crystal  space group  functional  shear modulus [GPa]  Young's modulus (Y) [GPa]
Ga2AlAs3  I-4m2  r2SCAN+rVV10  47  116